Calculated properties

| Formula | Symmetry | Theory | Result |
|---|---|---|---|
| CuAu-ordered Ga2AsP | P-4m2 | r2SCAN | r.m.s. amplitude of thermal vibration of Ga along the c-axis at T = 298 K 0.087 Å; Ga RMS displacement ⊥ c at 298 K 0.087 Å; r.m.s. amplitude of thermal vibration of As along the c-axis at T = 298 K 0.080 Å; As RMS displacement ⊥ c at 298 K 0.081 Å; r.m.s. amplitude of thermal vibration of P along the c-axis at T = 298 K 0.081 Å; P RMS displacement ⊥ c at 298 K 0.081 Å |
| Zn3(AsO4)2 | P21/c | r2SCAN | Zn a-axis RMS displacement at 298 K 0.095 Å; root mean square displacement (RMSD) of Zn along the crystallographic b axis at 298 K 0.092 Å; r.m.s. amplitude of thermal vibration of Zn along the c-axis at T = 298 K 0.102 Å; As a-axis RMS displacement at 298 K 0.074 Å; root mean square displacement (RMSD) of As along the crystallographic b axis at 298 K 0.086 Å; r.m.s. amplitude of thermal vibration of As along the c-axis at T = 298 K 0.090 Å |
| Al(IO3)3 | P63 | r2SCAN | r.m.s. amplitude of thermal vibration of Al along the c-axis at T = 298 K 0.092 Å; Al RMS displacement ⊥ c at 298 K 0.080 Å; r.m.s. amplitude of thermal vibration of I along the c-axis at T = 298 K 0.090 Å; I RMS displacement ⊥ c at 298 K 0.084 Å; r.m.s. amplitude of thermal vibration of O along the c-axis at T = 298 K 0.118 Å; O RMS displacement ⊥ c at 298 K 0.104 Å |
| palladium indium fluoride PdInF6 | P-1 | r2SCAN | Pd a-axis RMS displacement at 298 K 0.091 Å; root mean square displacement (RMSD) of Pd along the crystallographic b axis at 298 K 0.092 Å; r.m.s. amplitude of thermal vibration of Pd along the c-axis at T = 298 K 0.088 Å; In a-axis RMS displacement at 298 K 0.098 Å; root mean square displacement (RMSD) of In along the crystallographic b axis at 298 K 0.101 Å; r.m.s. amplitude of thermal vibration of In along the c-axis at T = 298 K 0.095 Å |
| Gd2GeO5 | C2/c | r2SCAN | Gd a-axis RMS displacement at 298 K 0.074 Å; root mean square displacement (RMSD) of Gd along the crystallographic b axis at 298 K 0.080 Å; r.m.s. amplitude of thermal vibration of Gd along the c-axis at T = 298 K 0.071 Å; Ge a-axis RMS displacement at 298 K 0.067 Å; root mean square displacement (RMSD) of Ge along the crystallographic b axis at 298 K 0.070 Å; r.m.s. amplitude of thermal vibration of Ge along the c-axis at T = 298 K 0.077 Å |
| Ni8Ir intermetallic | I4/mmm | r2SCAN | r.m.s. amplitude of thermal vibration of Ni along the c-axis at T = 298 K 0.065 Å; Ni RMS displacement ⊥ c at 298 K 0.065 Å; r.m.s. amplitude of thermal vibration of Ir along the c-axis at T = 298 K 0.055 Å; Ir RMS displacement ⊥ c at 298 K 0.057 Å |
| barium zinc titanium selenide BaZnTiSe4 | P4/nbm | r2SCAN+rVV10 | r.m.s. amplitude of thermal vibration of Ba along the c-axis at T = 298 K 0.165 Å; Ba RMS displacement ⊥ c at 298 K 0.108 Å; r.m.s. amplitude of thermal vibration of Zn along the c-axis at T = 298 K 0.091 Å; Zn RMS displacement ⊥ c at 298 K 0.137 Å; r.m.s. amplitude of thermal vibration of Ti along the c-axis at T = 298 K 0.088 Å; Ti RMS displacement ⊥ c at 298 K 0.108 Å |
| Ba6Mg7H26 | Immm | r2SCAN | Ba a-axis RMS displacement at 298 K 0.100 Å; root mean square displacement (RMSD) of Ba along the crystallographic b axis at 298 K 0.102 Å; r.m.s. amplitude of thermal vibration of Ba along the c-axis at T = 298 K 0.107 Å; Mg a-axis RMS displacement at 298 K 0.093 Å; root mean square displacement (RMSD) of Mg along the crystallographic b axis at 298 K 0.101 Å; r.m.s. amplitude of thermal vibration of Mg along the c-axis at T = 298 K 0.110 Å |